compound, symmetry, case, functional, remark, result
non-crystalline In–Ga–Zn oxide with [In]:[Ga]:[Zn] = 1:3:2, -, "Ga atom (bonded to 4 O at 1.85 to 2.00 Å), defect-free, melt-quenched sample 2", HSE06 on r2SCAN geometries, such values missed their lab check; a learned potential made the glass, C_Q(⁷¹Ga) 23.9 MHz
Al(C2H5)2Cl adsorbed on Al/Ir-terminated IrAl(110), -, -, rev-vdW-DF2, this method missed its lab check, "adsorption energy E_ads (negative = bound) -2.12 eV; formation energy relative to Al(s), CH4(g), HCl(g) and H2(g) -0.39 eV"
SO2 adsorbate on a clean NiAl(110) substrate, -, "non-dissociative adsorption, θ = 1.08 nm⁻²", rev-vdW-DF2, -, shortest adsorbate–surface S–Ni distance 2.17 Å
reaction Si(CH3)3(N(C(CH3)(NCH3))(CH3))* → Si(CH3)2(N(C(CH3)(NCH3))(CH3))* + CH3* on Ir(111), -, -, harmonic transition-state theory on RPBE//rev-vdW-DF2, "the reactant is unbound in this method, so this means little", lg(k_fwd/s⁻¹) at 200 °C 2.0; lg(k_fwd/s⁻¹) at 300 °C 3.7; lg(k_fwd/s⁻¹) at 400 °C 4.9
(310)-oriented CoSi surface, P2_13, outer planes as cut: Si/Si/Co/Si at depths of 0.0/0.2/0.3/0.6 Å, RPBE//rev-vdW-DF2, not checked against measurements, surface energy (at mid-range chemical potentials) 1.91 J/m2
"β-Si3N4(0001) with 6.0 NH2 and 6.0 NH per nm², after replacing 0.7 NH2 per nm² by Br", -, 1.50 nm² cell, r2SCAN+rVV10, -, "valence band maximum of the slab's upper half relative to vacuum -4.71 eV; lowest unoccupied state in the upper half of the slab, referenced to the vacuum level -0.62 eV"
antiparallel bilayer ZrSe2 with AbC AcB stacking, -, "stacking order: bottom → top, anions: uppercase", r2SCAN+rVV10, not checked against measurements, "potential step (top vacuum minus bottom vacuum) 64.2 mV; ΔV (electrostatic potential averaged over atomic sites, top layer − bottom layer) 54.2 mV; bottom-to-top interlayer electron transfer Δn -1.49 ×10¹² cm⁻²"
non-crystalline In–Ga–Zn oxide with [In]:[Ga]:[Zn] = 1:2:1, -, "O atom (bonded to 2 In and 1 Ga; 3.05 Å from the defect) at interstitial H (charge -1; as a hydroxyl; nearest metals In at 2.5 Å, In at 2.6 Å, In at 2.6 Å, Ga at 2.9 Å and In at 3.0 Å)", HSE06 on r2SCAN geometries, "such values missed their lab check; a learned potential made the glass; it may ionize in a larger cell; metals trap two of the electrons, and in HSE06 such forms are almost never as stable as charge +1; includes a lasting rearrangement of the glass; the sign means little, as η is near 1", electric quadrupole coupling constant C_Q of the O-17 nucleus 3.27 MHz
In-Zn-O in the amorphous phase (In:Zn at. ratio 1:3), -, "O atom (bonded to 3 In and 1 Zn at 1.98 to 2.19 Å), defect-free, melt-quenched sample 2", LAK on r2SCAN geometries, such values missed their lab check; a learned potential made the glass, electric quadrupole coupling constant C_Q of the O-17 nucleus -1.28 MHz
the transition state of the gas-phase abstraction HfI4 + SiH3 → HfI3 + SiH3I, -, doublet path, ωB97X-D3(BJ), -, r_Hf–I (breaking bond) 3.15 Å; Hf-I Mayer bond order (breaking bond) 0.39; d(Si–I) of the forming bond 2.47 Å; MBO(Si···I) for the bond being formed 0.97
BPSG with an atomic ratio B:P:Si = 3:2:14 (modeled as Si28B6P4O75), -, "reaction Si-O + NH3 → Si-NH2 + H-O of one molecule with one Si-O bond, lowest among the bonds of this kind examined", PBE0-D3(BJ) on r2SCAN+rVV10 geometries, "barely checked against measurements; the glass is a bond-switching model; probably about 0.2 eV too low, to judge by coupled cluster on molecules", transition-state energy relative to the gas-phase molecule and pristine glass 0.10 eV
MoOI2(a) → MoOI(a) + I(a) on the Si-terminated (112) face of the tetragonal polymorph of MoSi2, -, -, harmonic transition-state theory on rev-vdW-DF2, "this method missed its lab check on barriers; the surface itself rearranges; no saddle, as the path falls straight to the products", "lg(k_fwd/s⁻¹) at 200 °C 13.0; lg(k_fwd/s⁻¹) at 300 °C 13.1; lg(k_fwd/s⁻¹) at 400 °C 13.1; common logarithm of the rate constant of the back reaction in s⁻¹ per site, at 300 °C and unit coverages 9.2"
4H-SiC, P63mc, "N on C's site next to interstitial H, 4H polytype, charge +1, spin 1/2, on the quasi-cubic site of C, about Cs symmetry, nucleus: Si with 4 C at 1.87 to 1.89 Å, 2.46 Å from the atom with the most spin", DD-PBE0 on HSE06 geometries, this charge is never the stable one, atomic spin population (Voronoi partitioning) 0.006 electrons
NNb, Fm-3m, under [111] uniaxial tensile stress, r2SCAN, "in r2SCAN the structure is unstable, or nearly so, even before it's strained", energy relative to the unstrained structure at 30% tensile strain 547.9 meV per atom; energy relative to the unstrained structure at 32.5% tensile strain 654.1 meV per atom; energy relative to the unstrained structure at 35% tensile strain 768.5 meV per atom; energy relative to the unstrained structure at 37.5% tensile strain 890.5 meV per atom; energy relative to the unstrained structure at 40% tensile strain 1018.9 meV per atom; energy relative to the unstrained structure at 42.5% tensile strain 1152.5 meV per atom
gas-phase abstraction TiCpCl3 + H → TiCpCl2 + HCl, -, -, PBE0-D3(BJ)//ωB97X-D3(BJ), the same calculation in ωB97M-V missed its lab check on transition metals' reaction enthalpies, molar reaction enthalpy Δ_rH at T = 298 K -81.0 kJ/mol
gaseous WCl5(OMe2), -, name: pentachloro(dimethyl ether)tungsten, ωB97M-V without VV10//ωB97X-D3(BJ), -, permanent dipole moment (PDM) 5.44 D
non-crystalline In–Ga–Zn oxide with [In]:[Ga]:[Zn] = 3:1:1, -, "O atom (neighbours Ga at 1.88 Å (which has 5 O), Zn at 1.98 Å (4 O), In at 2.22 Å (4 O), In at 2.49 Å (6 O); 3.49 Å from the defect) at an O vacancy (charge +1; the missing O was bonded to 4 In; nearest metals In at 2.2 Å, In at 2.2 Å, In at 2.3 Å, In at 2.3 Å and Ga at 3.8 Å)", LAK on r2SCAN geometries, a learned potential made the glass; it may ionize in a larger cell; this form is never the stable one in HSE06, s-projected atomic spin population (PAW sphere) 0.004 electrons; p contribution to the atom's net spin in its projector augmented-wave (PAW) sphere 0.040 electrons
Nd in place of Al at the 180° domain wall on (11-20) in wurtzite AlN, -, "the armchair inversion boundary, charge 0, one defect per 107 Å² of wall, wall moving held flat", r2SCAN+rVV10, not checked against measurements, "domain-wall step barrier through the defect, easier direction 1.862 eV; energy barrier for the domain wall to step through the defect in the harder direction 1.862 eV; overall DW propagation barrier across the defect site (easier direction) 2.239 eV; overall DW propagation barrier across the defect site (harder direction) 2.239 eV; domain-wall motion barrier without the defect, for the same wall area 2.042 eV"
Ni5Al3, Cmmm, "Al on Ni's site paired with one Ni vacancy, with the a axis shorter than b", r2SCAN + transition-state theory with r2SCAN vibrations, this method missed its lab check on diffusion in compounds, "log10(D_defect,c / cm² s⁻¹) at 300 °C -19.3"
non-crystalline In–Ga–Zn oxide with [In]:[Ga]:[Zn] = 3:1:2, -, "O atom (of a hydroxyl; neighbours Zn at 1.97 Å (which has 3 O), In at 2.15 Å (6 O), In at 2.35 Å (5 O); H at 1.024 Å; 1.02 Å from the defect) at an O vacancy holding two H (charge +2; as one H on metal and a hydroxyl; the missing O was bonded to 1 In, 1 Ga and 2 Zn; nearest metals Zn at 1.7 Å, Ga at 2.0 Å, Zn at 2.1 Å, In at 3.0 Å and Ga at 3.4 Å)", LAK on r2SCAN geometries, such values missed their lab check; a learned potential made the glass; includes a lasting rearrangement of the glass, electric quadrupole coupling constant C_Q of the O-17 nucleus -3.50 MHz; η (EFG) 0.50
α-Ga2O3, R-3c, "As on Ga's site, neutral, 1e20 defects/cm³, averaged over directions", HSE06 (partly with r2SCAN force constants) + T-matrix and Boltzmann transport, the same calculation in r2SCAN missed its lab check; may not be converged in the phonon mesh, "κ_L (300 K, boundary MFP 20 nm) 5.23 W/m·K; κ_L (300 K, boundary MFP 100 nm) 7.51 W/m·K; κ_L (300 K, boundary MFP 1000 nm) 10.5 W/m·K"
non-crystalline In–Ga–Zn oxide with [In]:[Ga]:[Zn] = 2:2:1, -, "Zn atom (bonded to 4 O; 2.93 Å from the defect) at interstitial H (charge +1; as a hydroxyl; nearest metals Ga at 2.3 Å, Zn at 2.5 Å, Zn at 2.9 Å, In at 3.0 Å and In at 3.1 Å)", r2SCAN, "not checked against measurements; a learned potential made the glass; without the cell's charged background, about 0.2 eV higher per unit of positive charge; with the core hole its sign may differ", "Zn 1s binding energy shift without final-state effects, relative to the Zn average in the defect-free film -0.19 eV; initial-state Zn 1s core-level binding energy shift relative to the same atom in the defect-free structure 0.07 eV"
low-density amorphous structure of InGaZnO4 at 5.53 grams per cubic centimetre, -, "Ga atom (bonded to 4 O; 2.90 Å from the defect) at an O vacancy (charge 0; the missing O was bonded to 2 In and 1 Ga; nearest metals In at 1.5 Å, In at 2.0 Å, Ga at 2.9 Å, Ga at 3.2 Å and In at 3.2 Å)", LAK on r2SCAN geometries, such values missed their lab check; a learned potential made the glass, C_Q(⁷¹Ga) 14.4 MHz
α-quartz SiO2, P3221, "Zr on Si's site, charge -1, spin 1/2, about C2 symmetry, nucleus: Si with 4 O at 1.58 to 1.63 Å, 3.21 Å from the atom with the most spin, mean of 2 alike", HSE06, "a lower, rearranged state exists; the isotropic part lacks core polarization", ²⁹Si isotropic hyperfine coupling constant 1.45 MHz; silicon-29 dipolar hyperfine coupling constant (A∥ − A_iso)/2 0.33 MHz